compound	space group	method	result
trigonal Fe8Nb3Hf	P3m1, trigonal	r2SCAN meta-GGA	Fermi-level density of states g(E_F) in the presence of SOC 0.81 per eV per atom; cohesive energy with SOC 5.24 eV/atom
Ca2Pd3Au3	Pmmm	r2SCAN meta-GGA	Fermi-level density of states g(E_F) in the presence of SOC 0.17 per eV per atom
hexagonal SnNiY	P-62m, hexagonal	r2SCAN meta-GGA	Fermi-level density of states g(E_F) in the presence of SOC 0.36 per eV per atom
orthorhombic AlRu6Ta5	Immm, orthorhombic	r2SCAN meta-GGA	Fermi-level density of states g(E_F) in the presence of SOC 0.63 per eV per atom; cohesive energy with SOC 6.99 eV/atom
orthorhombic Sn2Ga2Sc5	Cmce, orthorhombic	r2SCAN meta-GGA	Fermi-level density of states g(E_F) in the presence of SOC 0.51 per eV per atom
tetragonal SnTi5Sb2	I4/mcm, tetragonal	r2SCAN meta-GGA	Fermi-level density of states g(E_F) in the presence of SOC 0.88 per eV per atom
tetragonal AlCo5Hf2B2	P4/mbm, tetragonal	r2SCAN meta-GGA	Fermi-level density of states g(E_F) in the presence of SOC 0.27 per eV per atom; cohesive energy with SOC 5.67 eV/atom
monoclinic ScTe3	P2_1/m, monoclinic	r2SCAN+rVV10	Fermi-level density of states g(E_F) in the presence of SOC 0.30 per eV per atom